Relaxed structures from a DFT study of these cases:
- bis(2,4-dimethylpentadienyl)ruthenium adsorbed on bare Pt(111)
- the reaction Ru(dmpd)2 → C14H21Ru* + H* (by C-H scission; Ru(dmpd)2 = bis(2,4-dimethylpentadienyl)ruthenium) on bare Pt(111)
- the reaction Ru(dmpd)2 → Ru(dmpd)* + dmpd* (Ru(dmpd)2 = bis(2,4-dimethylpentadienyl)ruthenium) on bare Pt(111)

They can include metastable forms and reference structures, such as a clean host or a free molecule. Learned potentials proposed many of the starting structures, and made any amorphous part.

A slab (C14H22Pt64Ru), relaxed in r2SCAN+rVV10 with the first 32 atoms held:
101
Lattice="11.1024 0 0 -5.5512 9.615 0 0 0 30" pbc="T T F"
Pt 0 1.602 6
Pt 2.776 1.602 6
Pt 5.551 1.602 6
Pt 8.327 1.602 6
Pt -1.388 4.006 6
Pt 1.388 4.006 6
Pt 4.163 4.006 6
Pt 6.939 4.006 6
Pt -2.776 6.41 6
Pt 0 6.41 6
Pt 2.776 6.41 6
Pt 5.551 6.41 6
Pt -4.163 8.814 6
Pt -1.388 8.814 6
Pt 1.388 8.814 6
Pt 4.163 8.814 6
Pt 1.388 0.801 8.266
Pt 4.163 0.801 8.266
Pt 6.939 0.801 8.266
Pt 9.715 0.801 8.266
Pt 0 3.205 8.266
Pt 2.776 3.205 8.266
Pt 5.551 3.205 8.266
Pt 8.327 3.205 8.266
Pt -1.388 5.609 8.266
Pt 1.388 5.609 8.266
Pt 4.163 5.609 8.266
Pt 6.939 5.609 8.266
Pt -2.776 8.012 8.266
Pt 0 8.012 8.266
Pt 2.776 8.012 8.266
Pt 5.551 8.012 8.266
Pt 0.014 0 10.481
Pt -1.387 2.423 10.501
Pt 1.388 2.393 10.49
Pt 4.169 2.389 10.489
Pt 6.94 2.391 10.477
Pt 2.773 4.801 10.478
Pt 5.56 4.826 10.516
Pt 1.342 7.184 10.524
Pt 4.207 7.21 10.503
Pt -2.74 9.571 10.516
Pt -0.026 9.57 10.517
Pt 2.776 9.6 10.478
Pt -2.76 4.833 10.572
Pt -0.008 4.833 10.562
Pt -4.108 7.178 10.562
Pt -1.39 7.143 10.754
Pt 6.937 3.929 12.715
Pt 1.399 3.963 12.745
Pt 2.824 6.418 12.69
Pt -4.188 8.836 12.73
Pt 1.433 8.824 12.735
Pt 0.001 1.6 12.79
Pt 2.779 1.598 12.772
Pt 5.549 1.576 12.769
Pt 8.343 1.586 12.782
Pt -1.379 3.961 12.827
Pt 4.162 3.982 12.751
Pt 4.169 8.83 12.777
Pt 5.566 6.419 12.897
Pt -1.395 8.837 12.904
Pt 0.036 6.401 13.191
Pt -2.814 6.352 13.305
H -3.677 9.001 14.778
H 6.551 3.927 14.893
H 1.539 5.082 14.903
C 5.865 6.5 14.93
C 1.03 6.045 15.033
H 1.037 8.605 14.981
C 7.249 5.98 15.208
H 1.764 6.839 15.166
H 5.711 7.53 15.25
Ru -1.415 7.646 15.26
H 5.099 5.845 15.358
H -0.681 4.02 15.511
H 8.21 4.026 15.51
H 5.715 0.449 15.605
C 7.229 4.492 15.553
C 0.281 8.985 15.666
C -3.051 9.055 15.677
H 2.718 0.461 15.982
C 0.048 5.95 16.096
C -3.108 6.684 16.276
C -0.408 4.558 16.425
H 6.827 4.376 16.571
C -3.118 8.053 16.66
H 0.432 4.013 16.87
C -0.003 8.38 16.906
C -0.202 6.978 17.031
H -1.243 4.531 17.123
H -2.837 6.02 17.097
H 4.824 0.558 17.857
H -0.694 6.667 17.952
C -3.14 8.384 18.122
C -0.173 9.267 18.104
H -2.783 9.389 18.33
H -4.191 8.341 18.429
H 0.828 9.585 18.412
H -2.602 7.66 18.736
H -0.64 8.769 18.951

A slab (C14H22Pt64Ru), relaxed in r2SCAN+rVV10 with the first 32 atoms held:
101
Lattice="11.1024 0 0 -5.5512 9.615 0 0 0 30" pbc="T T F"
Pt 0 1.602 6
Pt 2.776 1.602 6
Pt 5.551 1.602 6
Pt 8.327 1.602 6
Pt -1.388 4.006 6
Pt 1.388 4.006 6
Pt 4.163 4.006 6
Pt 6.939 4.006 6
Pt -2.776 6.41 6
Pt 0 6.41 6
Pt 2.776 6.41 6
Pt 5.551 6.41 6
Pt -4.163 8.814 6
Pt -1.388 8.814 6
Pt 1.388 8.814 6
Pt 4.163 8.814 6
Pt 1.388 0.801 8.266
Pt 4.163 0.801 8.266
Pt 6.939 0.801 8.266
Pt 9.715 0.801 8.266
Pt 0 3.205 8.266
Pt 2.776 3.205 8.266
Pt 5.551 3.205 8.266
Pt 8.327 3.205 8.266
Pt -1.388 5.609 8.266
Pt 1.388 5.609 8.266
Pt 4.163 5.609 8.266
Pt 6.939 5.609 8.266
Pt -2.776 8.012 8.266
Pt 0 8.012 8.266
Pt 2.776 8.012 8.266
Pt 5.551 8.012 8.266
Pt 2.778 0.007 10.507
Pt 5.555 0.005 10.499
Pt 1.392 2.406 10.503
Pt 4.171 2.41 10.505
Pt 6.962 2.393 10.531
Pt 9.707 2.399 10.539
Pt -2.772 4.812 10.506
Pt 0.008 4.806 10.505
Pt 2.785 4.81 10.505
Pt 5.551 4.807 10.497
Pt -4.158 7.213 10.507
Pt -1.38 7.216 10.511
Pt 1.394 7.212 10.499
Pt 4.165 7.236 10.531
Pt 5.543 9.61 10.541
Pt 8.346 0.01 10.554
Pt 0.042 1.626 12.78
Pt 2.793 1.613 12.804
Pt 5.54 1.61 12.779
Pt -1.361 4.041 12.781
Pt 1.406 4.015 12.802
Pt 4.174 4.012 12.803
Pt 6.94 4.038 12.78
Pt -2.753 6.424 12.8
Pt 0.015 6.42 12.8
Pt 2.777 6.395 12.776
Pt 5.58 6.394 12.779
Pt -4.119 8.82 12.786
Pt -1.372 8.822 12.803
Pt 1.383 8.811 12.759
Pt 8.33 1.646 12.914
Pt 4.206 8.795 12.915
C 8.084 1.674 15.037
C 4.116 8.54 15.023
H 7.693 0.634 15.053
H 3.016 8.686 15.068
H 7.267 2.366 15.233
H 4.329 7.49 15.216
H -1.211 4.033 15.428
H -4.104 8.799 15.469
C 9.276 2.024 15.779
C 4.983 9.399 15.805
H 5.204 0.282 16.096
C 10.375 1.174 16.051
C -1.7 3.453 16.224
C -4.838 8.78 16.289
H 8.427 3.909 16.396
H 0.072 1.633 16.625
H 2.292 6.381 16.592
H 6.126 7.733 16.563
H 5.48 1.914 16.723
Ru 8.577 0.169 16.884
C 5.389 0.864 17.003
H -1.093 3.539 17.126
H 0.69 8.018 17.076
H -4.416 9.325 17.133
H 3.888 6.392 17.363
C 2.827 6.586 17.522
H 4.506 0.775 17.644
C 1.368 8.616 17.68
C 6.605 0.393 17.754
C 2.606 7.989 18.016
H 7.332 2.363 18.119
C 7.529 1.317 18.341
H 2.478 5.874 18.277
H 4.637 8.257 18.604
C 3.663 8.739 18.626
H 7.928 1.16 19.334
H 3.497 9.322 19.522

A slab (C14H22Pt64Ru), relaxed in r2SCAN+rVV10 with the first 32 atoms held:
101
Lattice="11.1024 0 0 -5.5512 9.615 0 0 0 30" pbc="T T F"
Pt 0 1.602 6
Pt 2.776 1.602 6
Pt 5.551 1.602 6
Pt 8.327 1.602 6
Pt -1.388 4.006 6
Pt 1.388 4.006 6
Pt 4.163 4.006 6
Pt 6.939 4.006 6
Pt -2.776 6.41 6
Pt 0 6.41 6
Pt 2.776 6.41 6
Pt 5.551 6.41 6
Pt -4.163 8.814 6
Pt -1.388 8.814 6
Pt 1.388 8.814 6
Pt 4.163 8.814 6
Pt 1.388 0.801 8.266
Pt 4.163 0.801 8.266
Pt 6.939 0.801 8.266
Pt 9.715 0.801 8.266
Pt 0 3.205 8.266
Pt 2.776 3.205 8.266
Pt 5.551 3.205 8.266
Pt 8.327 3.205 8.266
Pt -1.388 5.609 8.266
Pt 1.388 5.609 8.266
Pt 4.163 5.609 8.266
Pt 6.939 5.609 8.266
Pt -2.776 8.012 8.266
Pt 0 8.012 8.266
Pt 2.776 8.012 8.266
Pt 5.551 8.012 8.266
Pt 0.005 -0.001 10.506
Pt 2.78 0.003 10.513
Pt 8.328 0.017 10.54
Pt 1.39 2.409 10.504
Pt 4.169 2.407 10.505
Pt 6.954 2.395 10.537
Pt 9.699 2.397 10.547
Pt -2.77 4.812 10.508
Pt 0.005 4.808 10.507
Pt 2.776 4.811 10.509
Pt 5.555 4.806 10.504
Pt -4.162 7.213 10.511
Pt -1.38 7.213 10.513
Pt 1.394 7.213 10.509
Pt 4.16 7.211 10.502
Pt 0.001 9.612 10.509
Pt 0.039 1.607 12.774
Pt 2.786 1.606 12.801
Pt 5.534 1.599 12.784
Pt -1.357 4.03 12.787
Pt 1.401 4.015 12.805
Pt 4.155 4.011 12.79
Pt 6.932 4.039 12.766
Pt -2.764 6.429 12.796
Pt 0.008 6.415 12.809
Pt 2.781 6.411 12.803
Pt 5.553 6.426 12.794
Pt -4.148 8.817 12.802
Pt -1.382 8.816 12.81
Pt 1.381 8.796 12.786
Pt 4.183 8.794 12.779
Pt 8.347 1.599 12.937
H 6.648 3.372 14.776
C 8.338 1.374 15.01
H 8.443 0.307 15.203
H 0.133 1.362 15.245
H 7.257 1.653 15.177
C 6.851 4.028 15.638
H -2.489 6.452 15.746
C 9.323 2.133 15.783
H 6.043 4.722 15.838
C -1.832 3.531 16.048
C 8.155 4.416 16.019
H 0.581 9.084 16.022
C -0.512 1.416 16.14
H 10.391 0.385 16.44
H -0.945 3.938 16.526
H 4.918 1.407 16.623
C -2.741 5.79 16.586
H 0.046 1.932 16.921
Ru 7.527 2.486 16.999
H 7.448 6.173 17.04
H 1.954 8.489 16.974
C 0.975 8.965 17.036
H -1.925 5.831 17.308
C 5.578 1.653 17.452
H 0.295 8.284 17.559
C 6.558 0.666 17.765
H 5.116 2.263 18.213
H 8.442 0.164 18.639
C 7.696 0.952 18.577
C 7.246 3.38 18.901
C 8.105 2.24 19.045
H 7.722 4.342 19.07
H -0.931 1.619 19.218
H 6.217 3.348 19.234
H -1.199 3.367 19.344
C 9.496 2.387 19.594
H 9.47 2.315 20.685

A slab (C14H22Pt64Ru), relaxed in r2SCAN+rVV10 with the first 32 atoms held:
101
Lattice="11.1024 0 0 -5.5512 9.615 0 0 0 30" pbc="T T F"
Pt 0 1.602 6
Pt 2.776 1.602 6
Pt 5.551 1.602 6
Pt 8.327 1.602 6
Pt -1.388 4.006 6
Pt 1.388 4.006 6
Pt 4.163 4.006 6
Pt 6.939 4.006 6
Pt -2.776 6.41 6
Pt 0 6.41 6
Pt 2.776 6.41 6
Pt 5.551 6.41 6
Pt -4.163 8.814 6
Pt -1.388 8.814 6
Pt 1.388 8.814 6
Pt 4.163 8.814 6
Pt 1.388 0.801 8.266
Pt 4.163 0.801 8.266
Pt 6.939 0.801 8.266
Pt 9.715 0.801 8.266
Pt 0 3.205 8.266
Pt 2.776 3.205 8.266
Pt 5.551 3.205 8.266
Pt 8.327 3.205 8.266
Pt -1.388 5.609 8.266
Pt 1.388 5.609 8.266
Pt 4.163 5.609 8.266
Pt 6.939 5.609 8.266
Pt -2.776 8.012 8.266
Pt 0 8.012 8.266
Pt 2.776 8.012 8.266
Pt 5.551 8.012 8.266
Pt -0.003 0.011 10.489
Pt -1.387 2.408 10.502
Pt 1.383 2.41 10.502
Pt 4.164 2.393 10.505
Pt 6.938 2.394 10.505
Pt 0 4.837 10.547
Pt 2.771 4.801 10.503
Pt 5.549 4.8 10.508
Pt 8.329 4.799 10.501
Pt -4.163 7.211 10.497
Pt 4.159 7.21 10.499
Pt -2.756 9.604 10.52
Pt 2.755 9.603 10.528
Pt -1.371 7.21 10.561
Pt 1.37 7.214 10.574
Pt 0.006 9.593 10.578
Pt -0.001 1.607 12.799
Pt 2.759 1.62 12.784
Pt 5.55 1.617 12.789
Pt 8.339 1.616 12.788
Pt -1.388 3.996 12.803
Pt 1.383 4 12.806
Pt 4.163 3.994 12.801
Pt 6.935 3.993 12.799
Pt -2.808 6.377 12.759
Pt 2.8 6.381 12.762
Pt 5.549 6.393 12.791
Pt -4.197 8.813 12.767
Pt 4.192 8.813 12.772
Pt -1.432 8.807 12.875
Pt 1.436 8.818 12.933
Pt -0.007 6.388 12.994
C -1.599 8.708 14.927
C 1.658 8.652 14.978
C -0.021 6.677 15.076
H -0.864 9.589 15.069
H 6.636 0.028 15.278
H 2.676 8.893 15.285
H -2.571 9.066 15.26
H 2.646 5.865 15.401
H -2.786 6.036 15.407
H -0.047 5.668 15.496
C 1.185 7.404 15.591
C -1.213 7.451 15.552
C 2.244 6.52 16.191
C -2.306 6.646 16.19
H 2.821 1.6 16.396
H 5.068 2.216 16.541
H 3.082 7.091 16.595
H -3.082 7.275 16.632
Ru 0.033 8.922 16.601
H -1.916 5.956 16.939
H 1.84 5.868 16.969
H 2.139 0.249 17.322
C 5.306 1.435 17.257
C 2.827 1.094 17.365
C 4.223 0.692 17.762
H 6.223 1.591 17.802
H 2.44 1.804 18.102
C 1.287 8.845 18.334
H 2.116 8.145 18.355
C -1.176 9.048 18.431
H 7.114 0.23 18.64
H -2.105 8.515 18.617
C 0.014 8.303 18.684
H 0.637 6.253 18.799
H -1.104 6.485 19.042
C -0.119 6.91 19.229
H 0.045 6.926 20.311

A slab (C14H22Pt64Ru), relaxed in r2SCAN+rVV10 with the first 32 atoms held:
101
Lattice="11.1024 0 0 -5.5512 9.615 0 0 0 30" pbc="T T F"
Pt 0 1.602 6
Pt 2.776 1.602 6
Pt 5.551 1.602 6
Pt 8.327 1.602 6
Pt -1.388 4.006 6
Pt 1.388 4.006 6
Pt 4.163 4.006 6
Pt 6.939 4.006 6
Pt -2.776 6.41 6
Pt 0 6.41 6
Pt 2.776 6.41 6
Pt 5.551 6.41 6
Pt -4.163 8.814 6
Pt -1.388 8.814 6
Pt 1.388 8.814 6
Pt 4.163 8.814 6
Pt 1.388 0.801 8.266
Pt 4.163 0.801 8.266
Pt 6.939 0.801 8.266
Pt 9.715 0.801 8.266
Pt 0 3.205 8.266
Pt 2.776 3.205 8.266
Pt 5.551 3.205 8.266
Pt 8.327 3.205 8.266
Pt -1.388 5.609 8.266
Pt 1.388 5.609 8.266
Pt 4.163 5.609 8.266
Pt 6.939 5.609 8.266
Pt -2.776 8.012 8.266
Pt 0 8.012 8.266
Pt 2.776 8.012 8.266
Pt 5.551 8.012 8.266
Pt 0.003 0.002 10.502
Pt -1.384 2.4 10.509
Pt 1.387 2.397 10.508
Pt 4.161 2.403 10.509
Pt 6.939 2.397 10.504
Pt -2.772 4.801 10.504
Pt -0.002 4.802 10.507
Pt 2.774 4.799 10.513
Pt 5.551 4.801 10.514
Pt -1.386 7.227 10.547
Pt 1.389 7.204 10.508
Pt 4.164 7.208 10.511
Pt 6.936 7.206 10.507
Pt -2.761 9.604 10.54
Pt -0.015 9.606 10.537
Pt 2.773 9.612 10.503
Pt -0.001 1.595 12.804
Pt 2.764 1.616 12.786
Pt 5.557 1.618 12.784
Pt 8.335 1.606 12.789
Pt -1.386 3.989 12.804
Pt 1.389 3.994 12.809
Pt 4.163 3.998 12.811
Pt 6.936 3.994 12.801
Pt -2.792 6.372 12.774
Pt 0.006 6.369 12.786
Pt 2.787 6.387 12.796
Pt 5.546 6.393 12.802
Pt -4.19 8.805 12.779
Pt 1.42 8.801 12.766
Pt 4.177 8.802 12.793
Pt -1.4 8.797 12.937
H 0.992 9.393 14.776
C -1.583 8.924 15.009
H 4.752 0.104 15.174
H -2.558 9.368 15.204
H -3.02 6.397 15.252
C 1.462 8.888 15.635
H 2.682 6.15 15.758
C -1.416 7.693 15.784
H 2.467 9.242 15.832
H 3.497 2.211 15.991
C 1.147 7.567 16.022
C -2.669 6.95 16.14
C -0.178 7.044 16.055
H -3.472 7.635 16.415
H -0.269 6.075 16.537
H 5.777 2.251 16.632
C 2.233 6.704 16.594
H 2.261 1.358 16.934
H -2.504 6.226 16.937
C 3.179 1.943 17.004
H 3.021 7.306 17.046
Ru -0.212 9.074 17.001
H 1.859 5.981 17.32
C 5.631 1.561 17.459
H 2.949 2.882 17.517
C 4.275 1.233 17.751
H 6.38 1.639 18.232
C 3.917 0.111 18.557
H -2.696 9.496 18.6
C 0.669 8.852 18.914
C -0.753 8.709 19.041
H 1.241 7.944 19.093
H -2.362 7.27 19.202
H 6.723 0.132 19.255
H -0.731 6.586 19.338
C -1.357 7.445 19.585
H -1.412 7.504 20.676

A slab (C14H22Pt64Ru), relaxed in r2SCAN+rVV10 with the first 32 atoms held:
101
Lattice="11.1024 0 0 -5.5512 9.615 0 0 0 30" pbc="T T F"
Pt 0 1.602 6
Pt 2.776 1.602 6
Pt 5.551 1.602 6
Pt 8.327 1.602 6
Pt -1.388 4.006 6
Pt 1.388 4.006 6
Pt 4.163 4.006 6
Pt 6.939 4.006 6
Pt -2.776 6.41 6
Pt 0 6.41 6
Pt 2.776 6.41 6
Pt 5.551 6.41 6
Pt -4.163 8.814 6
Pt -1.388 8.814 6
Pt 1.388 8.814 6
Pt 4.163 8.814 6
Pt 1.388 0.801 8.266
Pt 4.163 0.801 8.266
Pt 6.939 0.801 8.266
Pt 9.715 0.801 8.266
Pt 0 3.205 8.266
Pt 2.776 3.205 8.266
Pt 5.551 3.205 8.266
Pt 8.327 3.205 8.266
Pt -1.388 5.609 8.266
Pt 1.388 5.609 8.266
Pt 4.163 5.609 8.266
Pt 6.939 5.609 8.266
Pt -2.776 8.012 8.266
Pt 0 8.012 8.266
Pt 2.776 8.012 8.266
Pt 5.551 8.012 8.266
Pt 5.542 0.003 10.515
Pt 8.323 0 10.504
Pt 11.096 0.007 10.521
Pt 1.371 2.391 10.548
Pt 4.138 2.397 10.542
Pt 6.929 2.403 10.506
Pt -0.013 4.81 10.513
Pt 2.784 4.812 10.486
Pt 5.569 4.801 10.499
Pt -4.153 7.209 10.497
Pt -1.398 7.223 10.508
Pt 1.388 7.214 10.503
Pt 4.177 7.207 10.498
Pt 2.769 0.031 10.563
Pt -1.383 2.41 10.55
Pt -2.75 4.786 10.564
Pt 1.42 4.049 12.728
Pt 5.543 1.604 12.804
Pt 8.29 1.586 12.782
Pt 4.184 4.025 12.781
Pt 6.931 4.001 12.811
Pt -2.778 6.41 12.804
Pt 0.001 6.444 12.779
Pt 2.78 6.426 12.79
Pt 5.556 6.398 12.798
Pt -4.172 8.774 12.784
Pt -1.399 8.814 12.813
Pt 1.371 8.819 12.803
Pt 4.14 8.776 12.779
Pt -0.043 1.541 12.889
Pt -1.37 3.997 12.935
Pt 2.744 1.62 12.958
H 0.224 4.336 14.75
C -0.116 1.429 14.944
H 2.454 3.107 14.917
C 2.444 1.932 14.994
C -0.839 3.911 14.951
H 10.427 0.515 15.183
H 3.356 1.671 15.531
H -1.419 4.652 15.499
H 2.364 6.065 15.516
H 0.092 6.769 15.481
C 1.24 1.379 15.61
C -0.795 2.615 15.591
H -4.111 8.895 15.804
H 8.352 1.886 15.882
Ru 1.165 3.446 16.25
C 2.208 5.438 16.394
C 1.436 0.158 16.467
C 9.176 2.261 16.508
C 0.043 6.658 16.573
H 3.117 5.106 16.869
H -0.995 6.484 16.86
H 2.385 0.167 17.006
H 0.361 7.617 16.992
H 8.806 3.123 17.066
C 0.976 5.58 17.054
H 0.617 0.021 17.177
H 9.448 1.462 17.199
C 2.35 3.024 17.96
C 0.451 4.603 17.965
H 2.651 1.997 18.148
H 3.165 3.73 18.061
H -0.588 4.754 18.248
C 1.032 3.369 18.393
H 0.444 1.405 19.018
H -0.851 2.613 19.142
C 0.22 2.446 19.251
H 0.483 2.607 20.301

A slab (C14H22Pt64Ru), relaxed in r2SCAN+rVV10 with the first 32 atoms held:
101
Lattice="11.1024 0 0 -5.5512 9.615 0 0 0 30" pbc="T T F"
Pt 0 1.602 6
Pt 2.776 1.602 6
Pt 5.551 1.602 6
Pt 8.327 1.602 6
Pt -1.388 4.006 6
Pt 1.388 4.006 6
Pt 4.163 4.006 6
Pt 6.939 4.006 6
Pt -2.776 6.41 6
Pt 0 6.41 6
Pt 2.776 6.41 6
Pt 5.551 6.41 6
Pt -4.163 8.814 6
Pt -1.388 8.814 6
Pt 1.388 8.814 6
Pt 4.163 8.814 6
Pt 1.388 0.801 8.266
Pt 4.163 0.801 8.266
Pt 6.939 0.801 8.266
Pt 9.715 0.801 8.266
Pt 0 3.205 8.266
Pt 2.776 3.205 8.266
Pt 5.551 3.205 8.266
Pt 8.327 3.205 8.266
Pt -1.388 5.609 8.266
Pt 1.388 5.609 8.266
Pt 4.163 5.609 8.266
Pt 6.939 5.609 8.266
Pt -2.776 8.012 8.266
Pt 0 8.012 8.266
Pt 2.776 8.012 8.266
Pt 5.551 8.012 8.266
Pt 0.03 0.011 10.478
Pt -1.386 2.407 10.484
Pt 4.166 2.402 10.51
Pt 6.938 2.39 10.475
Pt 2.77 4.796 10.521
Pt 5.545 4.828 10.537
Pt 1.362 7.186 10.508
Pt 4.22 7.211 10.499
Pt -2.744 9.609 10.531
Pt -0.025 9.58 10.51
Pt 2.787 9.595 10.477
Pt 1.393 2.448 10.574
Pt -2.773 4.833 10.558
Pt 0.015 4.813 10.563
Pt -4.117 7.186 10.568
Pt -1.402 7.159 10.639
Pt 6.929 3.912 12.722
Pt 2.889 6.468 12.687
Pt -4.162 8.833 12.745
Pt 1.433 8.829 12.727
Pt 5.563 1.547 12.777
Pt -0.011 1.569 12.783
Pt 2.79 1.558 12.823
Pt 8.337 1.571 12.785
Pt -1.425 3.926 12.763
Pt 4.211 4.005 12.809
Pt 4.188 8.837 12.785
Pt -1.365 8.771 12.886
Pt 1.358 4.006 13.014
Pt -0.021 6.384 12.959
Pt 5.586 6.445 12.954
Pt -2.833 6.318 13.26
H 2.863 3.169 13.742
C 1.001 5.407 14.471
H 1.902 5.981 14.75
H -3.33 8.97 14.84
H 6.432 4.007 14.904
H 1.303 8.052 14.866
H -1.001 3.494 15.027
C 5.96 6.618 14.978
C 7.302 5.991 15.232
Ru -1.225 7.32 15.204
H 5.905 7.671 15.253
H 8.095 3.964 15.524
H 5.154 6.051 15.457
C 7.156 4.508 15.564
C 0.15 5.219 15.631
C 0.635 8.361 15.67
C -2.629 8.936 15.676
H 0.635 9.434 15.837
C -0.441 3.869 15.897
H 3.3 0.3 15.959
H 0.373 3.15 16.038
C -2.955 6.598 16.294
H 6.748 4.423 16.582
C 0.059 6.156 16.687
C -2.76 7.953 16.679
H -1.089 3.865 16.774
C 0.388 7.539 16.79
H -2.74 5.893 17.098
H -0.392 5.757 17.595
C -2.638 8.289 18.132
H 0.12 9.193 18.15
C 0.444 8.152 18.158
H -2.044 9.184 18.306
H 1.495 8.151 18.462
H -3.651 8.497 18.494
H -2.249 7.462 18.727
H -0.116 7.598 18.909

A slab (C14H22Pt64Ru), relaxed in r2SCAN+rVV10 with the first 32 atoms held:
101
Lattice="11.1024 0 0 -5.5512 9.615 0 0 0 30" pbc="T T F"
Pt 0 1.603 6
Pt 2.776 1.603 6
Pt 5.551 1.603 6
Pt 8.327 1.603 6
Pt -1.388 4.006 6
Pt 1.388 4.006 6
Pt 4.163 4.006 6
Pt 6.939 4.006 6
Pt -2.776 6.41 6
Pt 0 6.41 6
Pt 2.776 6.41 6
Pt 5.551 6.41 6
Pt -4.163 8.814 6
Pt -1.388 8.814 6
Pt 1.388 8.814 6
Pt 4.163 8.814 6
Pt 1.388 0.801 8.266
Pt 4.163 0.801 8.266
Pt 6.939 0.801 8.266
Pt 9.715 0.801 8.266
Pt 0 3.205 8.266
Pt 2.776 3.205 8.266
Pt 5.551 3.205 8.266
Pt 8.327 3.205 8.266
Pt -1.388 5.609 8.266
Pt 1.388 5.609 8.266
Pt 4.163 5.609 8.266
Pt 6.939 5.609 8.266
Pt -2.776 8.012 8.266
Pt 0 8.012 8.266
Pt 2.776 8.012 8.266
Pt 5.551 8.012 8.266
Pt 1.37 2.372 10.505
Pt 4.148 2.411 10.488
Pt 6.956 2.407 10.504
Pt 9.723 2.388 10.511
Pt -2.773 4.809 10.499
Pt 0.002 4.84 10.538
Pt 2.767 4.832 10.524
Pt 5.546 4.81 10.503
Pt 4.132 7.204 10.542
Pt 6.935 7.207 10.498
Pt -0.002 9.613 10.53
Pt 2.755 9.603 10.545
Pt 5.553 9.601 10.512
Pt -1.361 7.207 10.568
Pt 1.379 7.233 10.587
Pt -2.73 9.582 10.55
Pt 5.535 1.684 12.741
Pt 1.405 3.933 12.735
Pt 2.786 1.586 12.797
Pt -1.417 3.983 12.772
Pt 4.157 4.015 12.788
Pt 6.922 4.033 12.804
Pt -2.816 6.39 12.784
Pt 5.54 6.415 12.798
Pt -4.131 8.801 12.784
Pt 4.203 8.799 12.811
Pt 0.003 1.596 12.874
Pt 8.333 1.662 12.851
Pt -0.018 6.343 12.945
Pt 2.76 6.441 12.926
Pt 1.397 8.959 12.918
Pt -1.362 8.801 12.963
Ru 9.548 0.612 14.93
C 2.222 6.482 14.936
C -0.557 8.471 14.919
C 0.711 9.241 14.856
C 0.777 6.155 15.03
C -0.39 7 14.967
H 6.089 0.684 15.051
H -4.473 9.411 15.234
H 1.212 4.048 15.293
H -1.289 6.496 15.32
H 2.533 7.463 15.278
H 2.819 5.7 15.408
H -0.496 4.479 15.465
H 1.489 8.873 15.53
H 5.549 7.257 15.612
H 3.741 0.425 15.723
C 0.518 4.813 15.661
C 0.334 0.331 15.825
H 8.998 3.212 15.802
H -2.517 8.419 15.844
C -1.587 8.988 15.909
C 9.567 2.352 16.15
H 0.723 1.248 16.253
H 6.9 2.306 16.457
H -0.526 2.584 16.454
C 4.958 9.108 16.519
C 5.181 7.625 16.576
H 0.661 4.908 16.746
C 8.792 1.36 16.819
H 4.276 7.076 16.834
H -1.193 8.89 16.93
C 9.302 0.045 17.037
C 7.373 1.667 17.206
H 6.767 0.772 17.344
H 5.946 7.398 17.327
H 3.032 8.937 17.421
H 7.378 2.222 18.15

A slab (C14H22Pt64Ru), relaxed in r2SCAN+rVV10 with the first 32 atoms held:
101
Lattice="11.1024 0 0 -5.5512 9.615 0 0 0 30" pbc="T T F"
Pt 0 1.602 6
Pt 2.776 1.602 6
Pt 5.551 1.602 6
Pt 8.327 1.602 6
Pt -1.388 4.006 6
Pt 1.388 4.006 6
Pt 4.163 4.006 6
Pt 6.939 4.006 6
Pt -2.776 6.41 6
Pt 0 6.41 6
Pt 2.776 6.41 6
Pt 5.551 6.41 6
Pt -4.163 8.814 6
Pt -1.388 8.814 6
Pt 1.388 8.814 6
Pt 4.163 8.814 6
Pt 1.388 0.801 8.266
Pt 4.163 0.801 8.266
Pt 6.939 0.801 8.266
Pt 9.715 0.801 8.266
Pt 0 3.205 8.266
Pt 2.776 3.205 8.266
Pt 5.551 3.205 8.266
Pt 8.327 3.205 8.266
Pt -1.388 5.609 8.266
Pt 1.388 5.609 8.266
Pt 4.163 5.609 8.266
Pt 6.939 5.609 8.266
Pt -2.776 8.012 8.266
Pt 0 8.012 8.266
Pt 2.776 8.012 8.266
Pt 5.551 8.012 8.266
Pt 0.051 0 10.527
Pt 5.506 0.001 10.514
Pt 8.339 0.008 10.465
Pt -1.372 2.425 10.485
Pt 1.4 2.407 10.487
Pt 4.15 2.402 10.476
Pt 6.943 2.42 10.469
Pt -2.768 4.848 10.489
Pt 2.769 4.821 10.476
Pt -0.012 4.859 10.528
Pt 5.559 4.859 10.529
Pt 1.352 7.22 10.519
Pt 4.196 7.217 10.54
Pt -1.4 7.239 10.62
Pt -2.782 9.558 10.643
Pt 6.911 7.224 10.681
Pt 5.588 1.699 12.724
Pt 4.144 4.012 12.727
Pt 6.969 4.019 12.735
Pt 2.734 6.444 12.712
Pt 1.439 8.878 12.715
Pt 4.146 8.889 12.733
Pt 2.777 1.638 12.788
Pt 8.346 1.647 12.776
Pt 0.001 1.665 12.755
Pt -1.384 4.023 12.783
Pt 1.383 4.024 12.758
Pt -2.783 6.367 12.855
Pt -0.012 6.426 13.004
Pt 5.51 6.414 13.122
Pt -4.188 8.874 13.12
Pt -1.272 8.927 13.083
H 5.092 0.822 15.033
C 4.537 6.473 15.03
H 0.518 8.953 14.973
H 5.198 9.222 15.007
H 3.725 5.751 15.091
C 0.184 6.341 15.074
Ru -2.596 7.734 15.063
C -4.805 9.228 15.096
C -0.501 9.345 15.051
H 5.238 3.931 15.217
H 0.651 5.361 15.214
H 1.046 0.638 15.328
H 0.911 7.118 15.305
H 4.252 7.49 15.272
H 6.989 4.166 15.381
C 5.839 6.008 15.361
H -1.685 4.405 15.571
C 6.009 4.546 15.686
C -1.042 6.422 15.92
C 6.815 6.877 16.025
C -4.288 8.31 16.146
C -1.228 8.913 16.259
C -1.484 5.069 16.42
H 3.412 1.201 16.713
C -1.323 7.57 16.733
H 5.934 4.43 16.775
H 7.162 6.384 16.935
H -0.679 4.609 17.004
H -2.375 5.112 17.044
C 4.025 0.436 17.199
H 4.971 0.915 17.473
C -4.394 8.874 17.541
H 1.434 0.31 17.594
H -1.782 7.417 17.708
H 5.658 8.801 17.849
H 3.538 0.112 18.115
H -3.808 8.308 18.268
